When HCOOH* → HCO* + OH* on CO-precovered Ru(10-15) (8.9 CO/nm²) (surface cell area 1.35 nm²) is calculated with harmonic transition-state theory on optB88-vdW//rev-vdW-DF2 (remark: the same calculation in rev-vdW-DF2 missed its lab check on clean surfaces' barriers; the layer rearranges into a higher form than its reference, and a lower one may exist; the barrier may be too high, as the path starts above the reactants' lowest state; the search may have missed a lower arrangement of the layer), the log10 of the rate constant of the forward reaction in s⁻¹ at 200 °C is 1.1, the log10 of the rate constant of the forward reaction in s⁻¹ at 300 °C is 3.0, the log10 of the rate constant of the forward reaction in s⁻¹ at 400 °C is 4.3 and the 300 °C reverse rate constant per site at unit coverages, log10(k/s⁻¹) is 1.3.
We ran HSE06 on r²SCAN geometries on an O atom (bonded to 3 Ga; to 4 Ga without the defect; 2.69 Å from the defect) at interstitial H (charge +1; as a hydroxyl; nearest metals Ga at 2.4 Å, Ga at 2.6 Å, Zn at 2.6 Å, Ga at 2.6 Å and Zn at 3.2 Å) in a-GaZnO (Ga:Zn = 2:1) (remark: such values missed their lab check; a learned potential made the glass) and found that its ¹⁷O quadrupolar coupling constant C_Q is 4.18 MHz.
We ran HSE06 on the complex formed by substitutional Sc on the Hf site and interstitial Li in monoclinic HfO<sub>2</sub> (P2<sub>1</sub>/c) (charge +1, spin 1/2, about C1 symmetry, nucleus: Sc with 7 O at 2.04 to 2.27 Å and 1 Li at 2.43 Å, part of the defect, 2.19 Å from the atom with the most spin) (remark: not checked against measurements) and found that its ⁴⁵Sc quadrupolar coupling constant C<sub>Q</sub> is 8.16 MHz and its nuclear quadrupole coupling asymmetry η is 0.37.
When the band of the bend of NH bonded to two Mo and N (the lower in wavenumber of 2 such; one mode per cell) at the reacting site after the step N2H4 → NHNH2* + H* (N2H4 dissociates at a bond to H) on O/Mo(110) (2×1), 0.5 ML in threefold hollow sites (cell area 1.1 nm²) is calculated with r²SCAN+rVV10 (remark: the product may have lower forms), the relative weight of the specified vibration in the band is 72 %.
We ran r2SCAN on a Ga atom (bonded to 5 O; 2.74 Å from the defect) at interstitial H (charge -1; as a hydroxyl; nearest metals Ga at 2.4 Å, Ga at 2.5 Å, Ga at 2.7 Å, Ga at 2.8 Å and In at 3.2 Å) in a-InGaO (In:Ga = 1:2) (remark: not checked against measurements; a learned potential made the glass; it may ionize in a larger cell; metals trap two of the electrons, and in HSE06 such forms are almost never as stable as charge +1; without the cell's charged background, about 0.2 eV higher per unit of positive charge; with the core hole its sign may differ) and found that its initial-state Ga 1s core-level binding energy shift relative to the Ga average in the defect-free film is -0.02 eV and its initial-state Ga 1s core-level binding energy shift relative to the same atom in the defect-free structure is 0.11 eV.
When HF<sub>2</sub>⁻-mediated Ti–O bond cleavage in the Ti(OSiH<sub>3</sub>)<sub>2</sub>(OH)-OSiH<sub>3</sub> cluster model of titanium silicate in aqueous solution (1 M etchant, 3 more waters treated explicitly, bond from the metal to the incoming group forms first) is calculated with ωB97M-V/SMD//B3LYP-D4 (remark: this method missed its lab check; no saddle was found, so a constrained structure stands in for it; includes the metal's uptake of water; the metal may hold too few waters; forms with a further bridge, which can be much lower, were left out), the free energy of the Ti–O bond-breaking transition state TS4 relative to the isolated reactants at 25 °C is -3.8 kJ/mol.
When a Zn atom (neighbours O at 1.96, 2.07 and 2.23 Å; H at 1.56 Å; nearest metal Zn at 2.79 Å; 1.56 Å from the defect) at interstitial H (charge -1; as H on metal; nearest metals Zn at 1.6 Å, Ga at 1.9 Å, Ga at 2.7 Å, Zn at 2.7 Å and Zn at 3.6 Å) in a-In–Ga–Zn–O with cation ratio In:Ga:Zn = 1:3:2 is calculated with r2SCAN (remark: not checked against measurements; a learned potential made the glass; usually not the lowest form at this charge; without the cell's charged background, about 0.2 eV higher per unit of positive charge; with the core hole its sign may differ), the initial-state Zn 1s core-level binding energy shift relative to the Zn average in the defect-free film is 0.55 eV and the initial-state Zn 1s core-level binding energy shift relative to the same atom in the defect-free structure is -0.11 eV.
We ran PBEsol on HSE06 geometries on Al on Si's site next to Al on Si's site in HfSiO4 (I41/amd) (charge -1, spin 1/2, about Cs symmetry, nucleus: Al with 4 O at 1.70 to 1.81 Å, part of the defect, 1.81 Å from the atom with the most spin) (remark: this charge is never the stable one; the sign means little, as η is near 1) and found that its quadrupole coupling constant C<sub>Q</sub>(²⁷Al) is 10.9 MHz.
We ran r²SCAN + one-dimensional multiphonon theory with HSE06 coupling on substitutional Hg on the Al site in sapphire (Al<sub>2</sub>O<sub>3</sub>) (overall spin moment 2 μB when the defect charge is +1, 1 μB when it is 0) (remark: the carrier changes its orbital on the way; from an extrapolated curve; such values missed their lab check badly, and real capture can be far faster) and found that its hole-capture cross section of the 0 charge state at 300 K, direct multiphonon process is 2.2e-16 cm².
When interstitial fluorine just below the Co/Si-terminated (100) surface of CoSi (4 F adatoms per cell (5.1 nm⁻²), the most weakly bound one moved to its preferred subsurface site no deeper than 2.15 Å while the rest remain adsorbed) is calculated with r²SCAN+rVV10 on rescaled rev-vdW-DF2 geometries (remark: the same calculation in rev-vdW-DF2 missed its lab check on pure metals; the slab may have a lower magnetic state), the energy relative to the adsorbed state F* is 4.88 eV.
We ran r²SCAN with semicore states on a Zn atom (bonded to 4 O at 1.93 to 2.01 Å) in a-GaZnO (Ga:Zn = 1:5) (defect-free quenched configuration #5) (remark: such values missed their lab check; a learned potential made the glass) and found that its ⁶⁷Zn NMR quadrupolar coupling parameter C_Q is 20.0 MHz.
We ran r2SCAN on a Zn atom (bonded to 4 O; 2.63 Å from the defect) at interstitial H (charge -1; as a hydroxyl; nearest metals Zn at 2.2 Å, In at 2.5 Å, Zn at 2.5 Å, Zn at 2.6 Å and Zn at 2.7 Å) in amorphous In-Zn oxide (In:Zn = 1:2) (remark: such values missed their lab check; a learned potential made the glass; it may ionize in a larger cell; metals trap two of the electrons, and in HSE06 such forms are almost never as stable as charge +1; includes a lasting rearrangement of the glass) and found that its ⁶⁷Zn NMR quadrupolar coupling parameter C_Q is 22.2 MHz and its asymmetry parameter of the nuclear quadrupole interaction is 0.59.
When InP (F-43m) with C on 1.56% of the In sites (3.1×10²⁰ cm⁻³) (periodic array of neutral dopants, at the undoped r2SCAN+rVV10 lattice, site symmetry 3m, no spin-orbit coupling) is calculated with LAK on r²SCAN geometries (remark: not checked against measurements; another form is close in energy, and other methods may prefer it), the doped-to-undoped conduction band velocity ratio at the filling level for one electron per dopant, corrected for supercell band folding is 0.89, the Bloch spectral weight of the unfolded CB where E<sub>F</sub> would lie if each dopant donated one electron is 61 %, the C-projected weight of the conduction band at the E<sub>F</sub> expected for one electron per dopant is 0.6 % and the site-projected conduction-band weight (replaced atom, before doping, at the level reached with one electron per dopant) is 1.0 %.
We ran HSE06 ΔSCF on r²SCAN geometries on Re on In's site in bixbyite In2O3 (Ia-3) (charge +4, on the In site with 6 O at 2.13 to 2.23 Å, atom: In with 6 O at 2.11 to 2.48 Å, 3.5 Å from the defect) (remark: such values missed their lab check, which had only other elements) and found that its indium 3d core-electron binding energy minus its value at the same site in the defect-free lattice is 1.62 eV and its In 3d core-level binding energy shift relative to the average over In sites in the perfect crystal is 1.58 eV.
We ran ωB97M-V/SMD//B3LYP-D4 with no outer waters on [Sr(C<sub>6</sub>H<sub>4</sub>O<sub>2</sub>)(OH)(H<sub>2</sub>O)<sub>6</sub>]- (solvent: water) (distorted capped square antiprismatic, singlet, ligand bound by 2 phenolic O; ligand, in any protonation state: catecholate) and found that its lowest Wiberg bond order from Sr to the ligand's phenolic O is 0.04, its highest Wiberg bond order from Sr to the ligand's phenolic O is 0.06, its lowest Wiberg index between strontium and an aqua ligand is 0.04, its highest Wiberg bond index (WBI) between Sr and a coordinated water molecule is 0.05 and its Wiberg bond index (WBI) between Sr and the hydroxo ligand is 0.04.
We ran rev-vdW-DF2 on an ordered monolayer of the phosphonic acid C18H39O3P (R-PO(OH)2 → RPO3H* + ½ H2, R = octadecyl) on pristine ZrN(100) (remark: not checked against measurements; a small difference, which magnifies errors) and found that its reaction energy per additional molecule as coverage goes from 3.18 to 3.82 nm⁻² (negative if favourable) is -5.8 eV and its reaction energy per additional molecule as coverage goes from 3.82 to 4.77 nm⁻² (negative if favourable) is -5.0 eV.
When the reaction Ti(CH3)2* → Ti(CH2)(CH3)* + H* on Si/Ti-terminated Ti5Si3(0001) is calculated with RPBE//rev-vdW-DF2 (remark: this method puts whole depositions too far uphill; the program warned about an electronic state), the surface reaction energy ΔE, each adsorbate in its own cell is -0.68 eV.
We ran PBEsol on rescaled r²SCAN geometries on a free-standing 0.41 nm thick (112) film of Pt2Si (I4/mmm) (2 atomic layers, 300 K, current along [11-1]) (remark: not checked against measurements) and found that its G<sub>ball</sub>/W (ΔE<sub>F</sub> = -0.2 eV) is 5.65 G₀/nm, its G<sub>ball</sub>/W (ΔE<sub>F</sub> = -0.1 eV) is 5.68 G₀/nm, its G<sub>ball</sub>/W (ΔE<sub>F</sub> = +0.1 eV) is 6.03 G₀/nm and its G<sub>ball</sub>/W (ΔE<sub>F</sub> = +0.2 eV) is 5.83 G₀/nm.
We ran harmonic transition-state theory on RPBE//rev-vdW-DF2 on O transfer to the surface (MoOCl<sub>4</sub>* → MoCl<sub>4</sub>* + O*) on the Si-terminated (112) slab of tetragonal MoSi<sub>2</sub> with a preadsorbed H layer of 7.3 atoms nm⁻² (surface cell area 1.24 nm²) (remark: the layer rearranges into a higher form than its reference, and a lower one may exist; the barrier may be too high, as the path starts above the reactants' lowest state; the surface itself rearranges; may be too fast, as any rise to the separated fragments isn't counted) and found that its log10 of the rate constant of the forward reaction in s⁻¹ at 200 °C is -3.9, its log10 of the rate constant of the forward reaction in s⁻¹ at 300 °C is -1.1 and its log10 of the rate constant of the forward reaction in s⁻¹ at 400 °C is 0.8.
When V_O defect in the interface region of a-Y<sub>2</sub>O<sub>3</sub> on a-SiO<sub>2</sub> (layer: amorphous Y<sub>2</sub>O<sub>3</sub>, distance from interface 1: 3.7 Å, bonded atoms: 3 Y) is calculated with HSE06 (remark: one site in one model; this method missed its lab check), the trap energy E<sub>T</sub> − E<sub>V</sub> for the +1/0 transition, with respect to the a-Y<sub>2</sub>O<sub>3</sub> valence band is 3.95 eV, the E<sub>CBM</sub>(a-Y<sub>2</sub>O<sub>3</sub>) − ε(+1/0) is 1.21 eV, the trap energy E<sub>T</sub> − E<sub>V</sub> for the +1/0 transition, with respect to the a-SiO<sub>2</sub> valence band is 5.51 eV and the E<sub>CBM</sub>(a-SiO<sub>2</sub>) − ε(+1/0) is 1.97 eV.
When Cl_i in the interfacial region of Si<sub>4</sub>O<sub>5</sub>N<sub>2</sub> on Si(001) (depth 0.1 Å in Si (interface 2), bonded to 1 Si in charge state +1 and to 1 Si in charge state -1) is calculated with HSE06 (remark: one site in one model; shallow levels aren't counted; includes a wider rearrangement of the stack; the defect moves or rebonds away from this site), the most stable defect charge state with the Fermi energy at the top of the silicon valence band is 1 e and the most stable charge state for a Fermi level at the Si conduction-band edge is -1 e.
We ran rev-vdW-DF2 on the loss of one F atom from adsorbed Hf(NH<sub>2</sub>)F to the Hf/N-terminated HfN(100) surface, leaving Hf(NH<sub>2</sub>)* and F* (remark: this method puts whole depositions too far uphill) and found that its surface reaction energy ΔE, each adsorbate in its own cell is 1.02 eV.
When an O vacancy with added H near the interface of orthorhombic Hf<sub>0.5</sub>Zr<sub>0.5</sub>O<sub>2</sub>(100) on amorphous Al<sub>2</sub>O<sub>3</sub> (0.0 angstroms inside the Al<sub>2</sub>O<sub>3</sub> (amorphous) from interface 1) is calculated with HISS (remark: one site in one model; a metastable level in HSE06; the same calculation in HSE06 missed its lab check), the thermodynamic transition level (+1/0) with respect to the valence band maximum of orthorhombic Hf<sub>0.5</sub>Zr<sub>0.5</sub>O<sub>2</sub> is 5.81 eV and the thermodynamic transition level (0/-1) with respect to the valence band maximum of orthorhombic Hf<sub>0.5</sub>Zr<sub>0.5</sub>O<sub>2</sub> is 5.81 eV.
We ran RPBE on the complex formed by substitutional Ta on the Mo site and interstitial H in 2H-MoS<sub>2</sub> (2H, lattice fixed at experiment, q = 0, C2v) and found that its average H–Mo bond length over 2 bonds to the defect H is 1.832 Å.
When vacancy-mediated Cu diffusion in NbAl<sub>3</sub> (I4/mmm) (substitutional on the Al site, paired with V_Al) is calculated with PBEsol on r²SCAN geometries (remark: the same calculation in r2SCAN missed its lab check), the activation energy for diffusion with a frozen-in vacancy concentration is 1.67 eV.
We ran PBEsol with a finer k-mesh on r²SCAN+rVV10 geometries on a (001)-oriented polar orthorhombic HfO<sub>2</sub> film (space group Pca2_1) between two short-circuited NiSi<sub>2</sub>(110) electrodes (8 cation planes thick, fluorite-type NiSi2 strained to fit the film, abrupt single-domain model, polarization counted from cubic fluorite, polarized from bottom to top, with one O moved from the film's outermost layer into the electrode at the top interface, one per 79 Å², neutral cell) (remark: the same calculation in r2SCAN+rVV10 missed its lab check; includes a change in the film far from the defect) and found that its reaction energy for oxygen transfer from the film into the electrode is 2.89 eV.
When the complex formed by substitutional Ca on the Y site and substitutional F on the O site in cubic Y<sub>2</sub>O<sub>3</sub> (Ia-3) (charge -1, spin 1/2, on the Y site with 6 O at a mean 2.28 Å, about C1 symmetry, nucleus: O with 4 Y at 2.21 to 2.30 Å, 4.55 Å from the atom with the most spin) is calculated with PBEsol on HSE06 geometries, the ¹⁷O hyperfine coupling (A<sub>xx</sub> + A<sub>yy</sub> + A<sub>zz</sub>)/3 is -13.8 MHz, the uniaxial hyperfine constant b of the oxygen-17 nucleus (A∥ = a + 2b) is -2.91 MHz and the spin-up minus spin-down electron count in the atom's Voronoi cell is 0.060 electrons.
We ran RPBE on rescaled r²SCAN geometries on a free-standing 1.08 nm thick (0001) film of Os (P63/mmc) (5 atomic layers, with 7.7 O atoms/nm² adsorbed in an ordered layer on the top face, 300 K, current along [11-20]) (remark: not checked against measurements) and found that its ballistic conductance normalised to width is 14.7 G₀/nm, its Sharvin conductance per unit cross section G<sub>Sh</sub>/A is 1.04 ×10¹⁵ S/m², its ballistic conductance per unit area relative to bulk is 0.892, its conductivity relative to bulk at the same constant relaxation time is 0.618 and its fraction of the adsorbate-free film's ballistic conductance along the same lattice direction is 0.670.
When an N atom (bonded to 3 Si, and to Zn of the surface) of intact adsorbed trisilylamine on hydroxyl-terminated wurtzite ZnO(0001) with bridging OH at a surface density of 5.6 nm⁻² (adsorbed at an areal density of 0.92/nm²) is calculated with HSE06 ΔSCF on r²SCAN+rVV10 geometries (remark: not checked against measurements; the slab has an unscreened polarization field; at best metastable, as a reacted form is lower; a bond of the surface opens), the nitrogen 1s core-electron binding energy shift (ΔCEBE) from N bonded to 3 Si in gaseous SiH<sub>3</sub>(NSi<sub>2</sub>H<sub>6</sub>) is -2.75 eV.
We ran rev-vdW-DF2 on the SiF<sub>3</sub>/HfSi(210) adsorption system (Si-terminated surface, crystal axes chosen so that b < c < a) and found that its closest F(ads)–Hf(surf) contact is 2.35 Å, its closest Si(ads)–Hf(surf) contact is 2.62 Å and its longest F–Si bond in the adsorbed species is 1.74 Å.
When Co(tmeda)(C2H4)Cl adsorbed on Co(0001) (tmeda: tetramethylethylenediamine) is calculated with optB88-vdW//rev-vdW-DF2 (remark: the same calculation in rev-vdW-DF2 missed its lab check; a bond is so stretched that an adsorbate may be little more than its pieces; some starts fell apart, so it may be short-lived), the formation energy with Co(s), CH<sub>4</sub>(g), NH<sub>3</sub>(g), HCl(g) and H<sub>2</sub>(g) as reference species is 5.08 eV.
We ran PBEsol at r²SCAN's lattice on Ga on Si's site next to P on Ge's site in zinc-blende SiGe (F-43m) (an ordered alloy, charge 0, C3v symmetry, local vibrational mode: the highest of 4, 2-fold degenerate) and found that its harmonic wavenumber for a supercell of 64 lattice sites with single-k-point sampling is 423 1/cm.